{"compound": "amorphous phase of In-Ga-Zn-O with 4:1:1 cation stoichiometry", "system": "Ga atom (bonded to 4 O; 3.34 Å from the defect) at interstitial H (charge -1; as H on metal; nearest metals Ga at 1.6 Å, In at 2.8 Å, In at 3.1 Å, In at 3.3 Å and Ga at 3.3 Å)", "method": "r²SCAN", "remark": "such values missed their lab check; a learned potential made the glass; usually not the lowest form at this charge", "gallium-71 quadrupolar coupling C_Q [MHz]": -25.8, "electric-field-gradient (EFG) asymmetry η": 0.66}
{"compound": "amorphous gallium zinc oxide with an atomic Ga:Zn ratio of 1:5", "system": "Ga atom (bonded to 4 O; 3.12 Å from the defect) at an O vacancy (charge 0; the missing O was bonded to 1 Ga and 2 Zn; nearest metals Ga at 1.5 Å, Zn at 1.5 Å, Zn at 1.8 Å, Ga at 3.1 Å and Zn at 3.2 Å)", "method": "r²SCAN", "remark": "such values missed their lab check; a learned potential made the glass", "gallium-71 quadrupolar coupling C_Q [MHz]": -10.6, "electric-field-gradient (EFG) asymmetry η": 0.62}
{"compound": "amorphous gallium zinc oxide with an atomic Ga:Zn ratio of 2:1", "system": "Ga atom (bonded to 4 O; 3.76 Å from the defect) at interstitial H (charge +1; as a hydroxyl; nearest metals Ga at 2.3 Å, Ga at 2.4 Å, Ga at 2.6 Å, Zn at 2.6 Å and Zn at 3.0 Å)", "method": "LAK on r2SCAN geometries", "remark": "such values missed their lab check; a learned potential made the glass", "gallium-71 quadrupolar coupling C_Q [MHz]": 17.5}
{"compound": "amorphous indium gallium oxide with an atomic In:Ga ratio of 1:2", "system": "Ga atom (bonded to 5 O; 2.58 Å from the defect) at interstitial H (charge -1; as a hydroxyl; nearest metals Ga at 2.4 Å, Ga at 2.6 Å, In at 2.6 Å, Ga at 2.7 Å and In at 3.0 Å)", "method": "r²SCAN", "remark": "such values missed their lab check; a learned potential made the glass; metals trap two of the electrons, and in HSE06 such forms are almost never as stable as charge +1", "gallium-71 quadrupolar coupling C_Q [MHz]": 24.2, "electric-field-gradient (EFG) asymmetry η": 0.53}
{"compound": "amorphous In-Ga oxide (In:Ga = 2:1)", "system": "Ga atom (bonded to 5 O at 1.87 to 2.25 Å), defect-free, quenched sample 3", "method": "HSE06 on r2SCAN geometries", "remark": "such values missed their lab check; a learned potential made the glass", "gallium-71 quadrupolar coupling C_Q [MHz]": 16.0}
{"compound": "amorphous phase of In-Ga-Zn-O with 1:2:1 cation stoichiometry", "system": "Ga atom (bonded to 4 O; to 5 O without the defect; 3.73 Å from the defect) at interstitial H (charge -1; as a hydroxyl; nearest metals Zn at 2.5 Å, Ga at 2.5 Å, Ga at 2.6 Å, Zn at 2.9 Å and Ga at 3.1 Å)", "method": "r²SCAN", "remark": "such values missed their lab check; a learned potential made the glass; it may ionize in a larger cell; metals trap two of the electrons, and in HSE06 such forms are almost never as stable as charge +1; includes a lasting rearrangement of the glass", "gallium-71 quadrupolar coupling C_Q [MHz]": -17.1, "electric-field-gradient (EFG) asymmetry η": 0.79}
{"compound": "amorphous gallium zinc oxide with an atomic Ga:Zn ratio of 5:1", "system": "Ga atom (bonded to 4 O; 3.23 Å from the defect) at interstitial H (charge -1; as a hydroxyl; nearest metals Ga at 2.4 Å, Ga at 2.5 Å, Ga at 2.8 Å, Ga at 3.0 Å and Ga at 3.2 Å)", "method": "r²SCAN", "remark": "such values missed their lab check; a learned potential made the glass; metals trap two of the electrons; includes a lasting rearrangement of the glass", "gallium-71 quadrupolar coupling C_Q [MHz]": -13.1, "electric-field-gradient (EFG) asymmetry η": 0.63}
{"compound": "amorphous phase of In-Ga-Zn-O with 1:4:1 cation stoichiometry", "system": "Ga atom (bonded to 4 O and 1 H; to 4 O without the defect; 1.76 Å from the defect) at interstitial H (charge -1; as H on metal; nearest metals Ga at 1.7 Å, Ga at 1.8 Å, Ga at 2.6 Å, Zn at 2.7 Å and In at 3.1 Å)", "method": "r²SCAN", "remark": "such values missed their lab check; a learned potential made the glass; usually not the lowest form at this charge; the sign means little, as η is near 1", "gallium-71 quadrupolar coupling C_Q [MHz]": -11.5, "electric-field-gradient (EFG) asymmetry η": 0.95}
{"compound": "amorphous indium gallium oxide with an atomic In:Ga ratio of 1:5", "system": "Ga atom (bonded to 4 O; 3.68 Å from the defect) at an O vacancy (charge 0; the missing O was bonded to 3 Ga; nearest metals Ga at 1.4 Å, Ga at 1.8 Å, Ga at 2.2 Å, Ga at 3.4 Å and Ga at 3.4 Å)", "method": "HSE06 on r2SCAN geometries", "remark": "such values missed their lab check; a learned potential made the glass", "gallium-71 quadrupolar coupling C_Q [MHz]": 11.4}
{"compound": "amorphous phase of In-Ga-Zn-O with 1:1:2 cation stoichiometry", "system": "Ga atom (bonded to 4 O; 2.67 Å from the defect) at interstitial H (charge +1; as a hydroxyl; nearest metals Ga at 2.5 Å, Zn at 2.6 Å, Ga at 2.7 Å, In at 2.7 Å and In at 2.8 Å)", "method": "LAK on r2SCAN geometries", "remark": "such values missed their lab check; a learned potential made the glass; includes a lasting rearrangement of the glass", "gallium-71 quadrupolar coupling C_Q [MHz]": 16.2}
{"compound": "amorphous Ga-Zn oxide (Ga:Zn = 1:2)", "system": "Ga atom (bonded to 4 O at 1.83 to 1.87 Å), defect-free, quenched sample 3", "method": "r²SCAN", "remark": "such values missed their lab check; a learned potential made the glass; the sign means little, as η is near 1", "gallium-71 quadrupolar coupling C_Q [MHz]": 9.6, "electric-field-gradient (EFG) asymmetry η": 0.99}
{"compound": "amorphous phase of In-Ga-Zn-O with 5:1:6 cation stoichiometry", "system": "Ga atom (bonded to 5 O; to 4 O without the defect; 2.43 Å from the defect) at interstitial H (charge +1; as a hydroxyl; nearest metals Ga at 2.4 Å, In at 2.6 Å, Zn at 2.9 Å, In at 3.1 Å and In at 3.2 Å)", "method": "HSE06 on r2SCAN geometries", "remark": "such values missed their lab check; a learned potential made the glass", "gallium-71 quadrupolar coupling C_Q [MHz]": -20.9}
{"compound": "amorphous phase of In-Ga-Zn-O with 1:3:6 cation stoichiometry", "system": "Ga atom (bonded to 4 O at 1.83 to 1.86 Å), defect-free, quenched sample 8", "method": "HSE06 on r2SCAN geometries", "remark": "such values missed their lab check; a learned potential made the glass", "gallium-71 quadrupolar coupling C_Q [MHz]": -7.4}
{"compound": "amorphous-phase InGaZnO4", "system": "Ga atom (bonded to 4 O; to 5 O without the defect; 2.60 Å from the defect) at an O vacancy with one H 2.3 Å away (charge -1; as H on metal; the missing O was bonded to 1 In and 2 Ga; the metals nearest to the vacant site are Ga at 1.5 Å, Zn at 1.6 Å, Zn at 2.3 Å, Ga at 2.5 Å and Ga at 3.0 Å)", "method": "LAK on r2SCAN geometries", "remark": "such values missed their lab check; a learned potential made the glass; metals trap two of the electrons, and in HSE06 such forms are almost never as stable as charge +1", "gallium-71 quadrupolar coupling C_Q [MHz]": 29.2}
{"compound": "amorphous In-Ga-Zn oxide (In:Ga:Zn = 1:3:2)", "system": "Ga atom (neighbours O at 1.80, 1.81, 1.85 and 1.91 Å; nearest metal Ga at 2.85 Å; 2.44 Å from the defect) at interstitial H (charge +1; as a hydroxyl; nearest metals Ga at 2.4 Å, Ga at 2.5 Å, Ga at 2.5 Å, Zn at 2.6 Å and In at 3.1 Å)", "method": "HSE06 on r2SCAN geometries", "remark": "such values missed their lab check; a learned potential made the glass", "gallium-71 quadrupolar coupling C_Q [MHz]": -23.7, "electric-field-gradient (EFG) asymmetry η": 0.78}
{"compound": "amorphous phase of In-Ga-Zn-O with 2:3:1 cation stoichiometry", "system": "Ga atom (bonded to 4 O at 1.81 to 1.86 Å), defect-free, quenched sample 5", "method": "HSE06 on r2SCAN geometries", "remark": "such values missed their lab check; a learned potential made the glass", "gallium-71 quadrupolar coupling C_Q [MHz]": 14.1}
{"compound": "amorphous phase of In-Ga-Zn-O with 3:1:1 cation stoichiometry", "system": "Ga atom (bonded to 6 O; 3.08 Å from the defect) at interstitial H (charge -1; as a hydroxyl; nearest metals Ga at 2.5 Å, In at 2.7 Å, Ga at 2.7 Å, In at 2.9 Å and Ga at 3.1 Å)", "method": "r²SCAN", "remark": "such values missed their lab check; a learned potential made the glass; it may ionize in a larger cell; metals trap two of the electrons, and in HSE06 such forms are almost never as stable as charge +1; includes a lasting rearrangement of the glass", "gallium-71 quadrupolar coupling C_Q [MHz]": 10.0, "electric-field-gradient (EFG) asymmetry η": 0.40}
{"compound": "amorphous-phase Ga2O3", "system": "Ga atom (bonded to 4 O; 3.29 Å from the defect) at an O vacancy (charge 0; the missing O was bonded to 3 Ga; nearest metals Ga at 1.4 Å, Ga at 1.7 Å, Ga at 2.3 Å, Ga at 3.3 Å and Ga at 3.4 Å)", "method": "LAK on r2SCAN geometries", "remark": "such values missed their lab check; a learned potential made the glass; includes a lasting rearrangement of the glass", "gallium-71 quadrupolar coupling C_Q [MHz]": -15.7}
{"compound": "amorphous Ga-Zn oxide (Ga:Zn = 1:1)", "system": "Ga atom (bonded to 4 O; 3.83 Å from the defect) at an O vacancy holding one H (charge -1; as H on metal; the missing O was bonded to 1 Ga and 3 Zn; nearest metals Zn at 1.7 Å, Ga at 1.7 Å, Zn at 1.8 Å, Zn at 2.1 Å and Zn at 3.7 Å)", "method": "HSE06 on r2SCAN geometries", "remark": "such values missed their lab check; a learned potential made the glass; it may ionize in a larger cell; metals trap two of the electrons", "gallium-71 quadrupolar coupling C_Q [MHz]": -18.8}
{"compound": "amorphous indium gallium oxide with an atomic In:Ga ratio of 1:1", "system": "Ga atom (bonded to 6 O; 4.00 Å from the defect) at an O vacancy (charge +2; the missing O was bonded to 1 In and 2 Ga; nearest metals In at 2.2 Å, Ga at 2.4 Å, Ga at 2.8 Å, In at 2.9 Å and In at 3.4 Å)", "method": "LAK on r2SCAN geometries", "remark": "such values missed their lab check; a learned potential made the glass; includes a lasting rearrangement of the glass", "gallium-71 quadrupolar coupling C_Q [MHz]": 17.4}
{"compound": "amorphous phase of In-Ga-Zn-O with 3:2:1 cation stoichiometry", "system": "Ga atom (bonded to 4 O; 3.81 Å from the defect) at an O vacancy with one H 2.9 Å away (charge -1; as H on metal; the missing O was bonded to 1 In, 1 Ga and 2 Zn; the metals nearest to the vacant site are Ga at 1.7 Å, In at 1.9 Å, Zn at 2.2 Å, Zn at 2.3 Å and In at 3.6 Å)", "method": "HSE06 on r2SCAN geometries", "remark": "such values missed their lab check; a learned potential made the glass; it may ionize in a larger cell; metals trap two of the electrons, and in HSE06 such forms are almost never as stable as charge +1; the sign means little, as η is near 1", "gallium-71 quadrupolar coupling C_Q [MHz]": -12.0}
{"compound": "amorphous In-Ga-Zn oxide (In:Ga:Zn = 10:1:1)", "system": "Ga atom (bonded to 4 O at 1.81 to 1.87 Å), defect-free, quenched sample 5", "method": "r²SCAN", "remark": "such values missed their lab check; a learned potential made the glass", "gallium-71 quadrupolar coupling C_Q [MHz]": -8.8, "electric-field-gradient (EFG) asymmetry η": 0.77}
{"compound": "amorphous phase of In-Ga-Zn-O with 1:1:4 cation stoichiometry", "system": "Ga atom (bonded to 4 O at 1.83 to 1.90 Å), defect-free, quenched sample 6", "method": "HSE06 on r2SCAN geometries", "remark": "such values missed their lab check; a learned potential made the glass", "gallium-71 quadrupolar coupling C_Q [MHz]": 11.8}